[r²SCAN] CrAu5 (Amm2): chromium 3d density of states at the Fermi energy per eV per chromium atom = 0.35, gold 5d density of states at the Fermi energy per eV per gold atom = 0.072
[r²SCAN] Sc2VC3 (Pbam): scandium 3d density of states at the Fermi energy per eV per scandium atom = 0.49, vanadium 3d density of states at the Fermi energy per eV per vanadium atom = 1.00, carbon 2p density of states at the Fermi energy per eV per carbon atom = 0.11
[r²SCAN] ScAg3Zn8 (P3m1): scandium 3d density of states at the Fermi energy per eV per scandium atom = 1.25, silver 4d density of states at the Fermi energy per eV per silver atom = 0.061, zinc 3d density of states at the Fermi energy per eV per zinc atom = 0.009
[r²SCAN] NiPt8Ga2 (C2/m): nickel 3d density of states at the Fermi energy per eV per nickel atom = 0.86, platinum 5d density of states at the Fermi energy per eV per platinum atom = 0.77, gallium 4s density of states at the Fermi energy per eV per gallium atom = 0.052, gallium 4p density of states at the Fermi energy per eV per gallium atom = 0.17
[r²SCAN] Ba3YPt2O9 (P-3m1): barium 5d density of states at the Fermi energy per eV per barium atom = 0.090, yttrium 4d density of states at the Fermi energy per eV per yttrium atom = 0.058, platinum 5d density of states at the Fermi energy per eV per platinum atom = 1.57, oxygen 2p density of states at the Fermi energy per eV per oxygen atom = 0.51
[r²SCAN] Cu2PtAl (I-4m2): copper 3d density of states at the Fermi energy per eV per copper atom = 0.12, platinum 5d density of states at the Fermi energy per eV per platinum atom = 0.24, aluminum 3p density of states at the Fermi energy per eV per aluminum atom = 0.41
[r²SCAN] Nb6Mo5Fe (Immm): niobium 4d density of states at the Fermi energy per eV per niobium atom = 0.38, molybdenum 4d density of states at the Fermi energy per eV per molybdenum atom = 0.53, iron 3d density of states at the Fermi energy per eV per iron atom = 0.88
[r²SCAN+rVV10] BaScAu2Sb2 (P-3m1): barium 5d density of states at the Fermi energy per eV per barium atom = 0.64, scandium 3d density of states at the Fermi energy per eV per scandium atom = 1.59, gold 5d density of states at the Fermi energy per eV per gold atom = 0.069, antimony 5s density of states at the Fermi energy per eV per antimony atom = 0.020, antimony 5p density of states at the Fermi energy per eV per antimony atom = 0.22
[r²SCAN] NaSn5 (P-42_1m): tin 5s density of states at the Fermi energy per eV per tin atom = 0.035, tin 5p density of states at the Fermi energy per eV per tin atom = 0.15
[r²SCAN+rVV10] Pd2RhTe6 (C2/m): palladium 4d density of states at the Fermi energy per eV per palladium atom = 0.14, rhodium 4d density of states at the Fermi energy per eV per rhodium atom = 0.25, tellurium 5s density of states at the Fermi energy per eV per tellurium atom = 0.013, tellurium 5p density of states at the Fermi energy per eV per tellurium atom = 0.36
[r²SCAN] Y3RuAl3Ge2 (P-62m): yttrium 4d density of states at the Fermi energy per eV per yttrium atom = 0.39, ruthenium 4d density of states at the Fermi energy per eV per ruthenium atom = 0.29, aluminum 3p density of states at the Fermi energy per eV per aluminum atom = 0.16, germanium 4s density of states at the Fermi energy per eV per germanium atom = 0.003, germanium 4p density of states at the Fermi energy per eV per germanium atom = 0.094
[r²SCAN] CuAu3 (I4/mmm): copper 3d density of states at the Fermi energy per eV per copper atom = 0.094, gold 5d density of states at the Fermi energy per eV per gold atom = 0.080
[r²SCAN] NbIn2 (P4/mmm): niobium 4d density of states at the Fermi energy per eV per niobium atom = 0.64, indium 5s density of states at the Fermi energy per eV per indium atom = 0.025, indium 5p density of states at the Fermi energy per eV per indium atom = 0.13
[r²SCAN] ZrFe6Sn6 (P6/mmm): zirconium 4d density of states at the Fermi energy per eV per zirconium atom = 0.80, iron 3d density of states at the Fermi energy per eV per iron atom = 0.24, tin 5s density of states at the Fermi energy per eV per tin atom = 0.019, tin 5p density of states at the Fermi energy per eV per tin atom = 0.080
[r²SCAN] Hf4SnS8 (R-3m): hafnium 5d density of states at the Fermi energy per eV per hafnium atom = 0.82, tin 5s density of states at the Fermi energy per eV per tin atom = 0.021, tin 5p density of states at the Fermi energy per eV per tin atom = 0.11, sulfur 3p density of states at the Fermi energy per eV per sulfur atom = 0.096
[r²SCAN] HfNiIr (P6_3/mmc): hafnium 5d density of states at the Fermi energy per eV per hafnium atom = 0.30, nickel 3d density of states at the Fermi energy per eV per nickel atom = 0.52, iridium 5d density of states at the Fermi energy per eV per iridium atom = 0.55
[r²SCAN] Sr3Rh2Pd2As4 (P-3m1): strontium 4d density of states at the Fermi energy per eV per strontium atom = 0.17, rhodium 4d density of states at the Fermi energy per eV per rhodium atom = 0.89, palladium 4d density of states at the Fermi energy per eV per palladium atom = 0.25, arsenic 4s density of states at the Fermi energy per eV per arsenic atom = 0.030, arsenic 4p density of states at the Fermi energy per eV per arsenic atom = 0.41
[r²SCAN] FeRh2Ir (Cm): iron 3d density of states at the Fermi energy per eV per iron atom = 0.61, rhodium 4d density of states at the Fermi energy per eV per rhodium atom = 0.84, iridium 5d density of states at the Fermi energy per eV per iridium atom = 0.81
[r²SCAN] V2CoPt (P4/mmm): vanadium 3d density of states at the Fermi energy per eV per vanadium atom = 1.14, cobalt 3d density of states at the Fermi energy per eV per cobalt atom = 0.46, platinum 5d density of states at the Fermi energy per eV per platinum atom = 0.18
[r²SCAN] YFeCo2 (R-3m): yttrium 4d density of states at the Fermi energy per eV per yttrium atom = 0.38, iron 3d density of states at the Fermi energy per eV per iron atom = 0.35, cobalt 3d density of states at the Fermi energy per eV per cobalt atom = 0.71
[r²SCAN+rVV10] La6NiOs2Br3 (C2/m): lanthanum 5d density of states at the Fermi energy per eV per lanthanum atom = 0.47, lanthanum 4f density of states at the Fermi energy per eV per lanthanum atom = 0.039, nickel 3d density of states at the Fermi energy per eV per nickel atom = 0.082, osmium 5d density of states at the Fermi energy per eV per osmium atom = 0.083, bromine 4p density of states at the Fermi energy per eV per bromine atom = 0.033
[r²SCAN] Cu2O (Imma): copper 3d density of states at the Fermi energy per eV per copper atom = 0.005, oxygen 2p density of states at the Fermi energy per eV per oxygen atom = 0.003
[r²SCAN+rVV10] Ca3N (P6_3/mcm): calcium 3d density of states at the Fermi energy per eV per calcium atom = 0.35, nitrogen 2p density of states at the Fermi energy per eV per nitrogen atom = 0.093
[r²SCAN+rVV10] Ba3Au2As4 (C2/m): barium 5d density of states at the Fermi energy per eV per barium atom = 0.040, gold 5d density of states at the Fermi energy per eV per gold atom = 0.030, arsenic 4s density of states at the Fermi energy per eV per arsenic atom = 0.010, arsenic 4p density of states at the Fermi energy per eV per arsenic atom = 0.13
[r²SCAN] La5Ge3S (P6_3/mcm): lanthanum 5d density of states at the Fermi energy per eV per lanthanum atom = 0.76, lanthanum 4f density of states at the Fermi energy per eV per lanthanum atom = 0.061, germanium 4s density of states at the Fermi energy per eV per germanium atom = 0.007, germanium 4p density of states at the Fermi energy per eV per germanium atom = 0.11, sulfur 3p density of states at the Fermi energy per eV per sulfur atom = 0.031
[r²SCAN] YNi2Si2 (I4/mmm): yttrium 4d density of states at the Fermi energy per eV per yttrium atom = 0.65, nickel 3d density of states at the Fermi energy per eV per nickel atom = 0.70, silicon 3p density of states at the Fermi energy per eV per silicon atom = 0.32
[r²SCAN] PuReB4 (Pbam): plutonium 6d density of states at the Fermi energy per eV per plutonium atom = 0.093, plutonium 5f density of states at the Fermi energy per eV per plutonium atom = 0.90, rhenium 5d density of states at the Fermi energy per eV per rhenium atom = 0.38, boron 2p density of states at the Fermi energy per eV per boron atom = 0.039
[r²SCAN] Zr6AgIn5 (Cmmm): zirconium 4d density of states at the Fermi energy per eV per zirconium atom = 1.10, silver 4d density of states at the Fermi energy per eV per silver atom = 0.096, indium 5s density of states at the Fermi energy per eV per indium atom = 0.009, indium 5p density of states at the Fermi energy per eV per indium atom = 0.24
[r²SCAN+rVV10] FeSe2F2 (Cmmm): iron 3d density of states at the Fermi energy per eV per iron atom = 0.98, selenium 4p density of states at the Fermi energy per eV per selenium atom = 0.56, fluorine 2p density of states at the Fermi energy per eV per fluorine atom = 0.018
[r²SCAN] Fe2Co2Al7 (C2/m): iron 3d density of states at the Fermi energy per eV per iron atom = 0.35, cobalt 3d density of states at the Fermi energy per eV per cobalt atom = 0.26, aluminum 3p density of states at the Fermi energy per eV per aluminum atom = 0.10
[r²SCAN] Ba2Pd2Zn (Immm): barium 5d density of states at the Fermi energy per eV per barium atom = 0.93, palladium 4d density of states at the Fermi energy per eV per palladium atom = 0.19, zinc 3d density of states at the Fermi energy per eV per zinc atom = 0.008
[r²SCAN+rVV10] Sm8CrTe13Cl (Cmc2_1): samarium 5d density of states at the Fermi energy per eV per samarium atom = 0.028, chromium 3d density of states at the Fermi energy per eV per chromium atom = 0.009, tellurium 5s density of states at the Fermi energy per eV per tellurium atom = 0.001, tellurium 5p density of states at the Fermi energy per eV per tellurium atom = 0.065, chlorine 3p density of states at the Fermi energy per eV per chlorine atom = 0.003